PBEsol predicts that O5SnW (Pm) (+2.4% [100] uniaxial strain) has a unit-cell parameter a of 3.885 Å, a lattice parameter b of 3.776 Å, a lattice parameter c of 6.690 Å, a density ρ of 6.560 g/cm3, a mean nearest-neighbour (NN) spacing of 1.892 Å and a smallest first-neighbour distance of tin of 1.944 Å.
LDA predicts that a sheet of ZIS has a unit-cell parameter a of 3.816 Å, a mean nearest-neighbour (NN) spacing of 2.391 Å, a vertical distance between the top and bottom atoms of 9.287 Å, a smallest first-neighbour distance of indium of 2.383 Å and a distance from In to its farthest first-shell neighbor of 2.702 Å.
PBEsol gives Pb2SnS3 (I4/mmm) (at 1 GPa) a unit-cell parameter a of 4.110 Å, a lattice parameter c of 17.44 Å, a density ρ of 7.097 g/cm3, a mean nearest-neighbour (NN) spacing of 2.873 Å and an average of the 6 shortest interatomic distances from the S site of 2.906 Å.
r²SCAN gives O6Sn2TiZr (Amm2) (+0.75% (001) biaxial strain) a unit-cell parameter a of 7.898 Å, a lattice parameter b of 5.859 Å, a lattice parameter c of 5.997 Å, a density ρ of 5.655 g/cm3, a mean nearest-neighbour (NN) spacing of 1.968 Å and a smallest first-neighbour distance of tin of 2.156 Å.
PBE predicts that CdO2Zn (P3m1) has a unit-cell parameter a of 3.414 Å, a lattice parameter c of 17.16 Å, a density ρ of 6.032 g/cm3, a mean nearest-neighbour (NN) spacing of 2.057 Å, a smallest first-neighbour distance of oxygen of 1.965 Å and a distance from O to its farthest first-shell neighbor of 2.219 Å.
PBEsol predicts that As4In6NP (Pmm2) has a unit-cell parameter a of 4.142 Å, a lattice parameter b of 12.56 Å, a lattice parameter c of 5.813 Å, a density ρ of 5.677 g/cm3, a mean nearest-neighbour (NN) spacing of 2.450 Å and a smallest first-neighbour distance of arsenic of 2.603 Å.
PBE+D3(BJ) gives S4VZr (P-3m1) a unit-cell parameter a of 3.448 Å, a lattice parameter c of 11.10 Å, a density ρ of 3.931 g/cm3, a mean nearest-neighbour (NN) spacing of 2.461 Å, a smallest first-neighbour distance of zirconium of 2.522 Å and a distance from Zr to its farthest first-shell neighbor of 2.522 Å.
r²SCAN predicts that CHfWZr (P-6m2) (-3% [0001] uniaxial strain) has a unit-cell parameter a of 3.151 Å, a lattice parameter c of 15.00 Å, a density ρ of 11.99 g/cm3, a mean nearest-neighbour (NN) spacing of 2.408 Å, a smallest first-neighbour distance of zirconium of 3.041 Å and a distance from Zr to its farthest first-shell neighbor of 3.181 Å.
PBE+U predicts that BaGa2Ni2O7 (C2/c) has a unit-cell parameter a of 13.80 Å, a lattice parameter b of 9.463 Å, a lattice parameter c of 5.832 Å and a β angle of the conventional unit cell of 104.8 degrees.
r²SCAN gives CdGeIn2O6 (P-6m2) (at a pressure of 5 GPa) a unit-cell parameter a of 3.473 Å, a lattice parameter c of 12.12 Å, a density ρ of 6.695 g/cm3, a mean nearest-neighbour (NN) spacing of 1.977 Å, a smallest first-neighbour distance of cadmium of 2.005 Å and a distance from Cd to its farthest first-shell neighbor of 2.005 Å.
PBEsol predicts that Ge3MoSi5W3 (P4mm) has a unit-cell parameter a of 3.239 Å, a lattice parameter c of 15.94 Å, a density ρ of 9.988 g/cm3, a mean nearest-neighbour (NN) spacing of 2.608 Å, a smallest first-neighbour distance of silicon of 2.586 Å and a distance from Si to its farthest first-shell neighbor of 2.721 Å.
PBEsol gives GeN2OSi (Cm) (-1% (001) biaxial strain) a unit-cell parameter a of 5.581 Å, a lattice parameter b of 9.020 Å, a lattice parameter c of 5.005 Å, a density ρ of 3.816 g/cm3, a mean nearest-neighbour (NN) spacing of 1.708 Å and a smallest first-neighbour distance of germanium of 1.760 Å.
rVV10 gives CrNbS4 (P-6m2) (-1.2% (0001) biaxial strain) (remark: doubtful) a unit-cell parameter a of 3.202 Å, a lattice parameter c of 12.19 Å, a density ρ of 4.189 g/cm3, a mean nearest-neighbour (NN) spacing of 2.407 Å, a smallest first-neighbour distance of sulfur of 2.347 Å and a distance from S to its farthest first-shell neighbor of 2.468 Å.
PBE+U gives Co4F13K (I-4) a unit-cell parameter a of 9.406 Å and a lattice parameter c of 5.004 Å.
PBE+U predicts that Gd5AgS8 (I-4) has a unit-cell parameter a of 8.413 Å and a lattice parameter c of 8.467 Å.
PBE gives Sc4InAl2N7 (R3m) a unit-cell parameter a of 3.144 Å, a lattice parameter c of 53.37 Å, a density ρ of 4.869 g/cm3 and a mean nearest-neighbour (NN) spacing of 2.195 Å.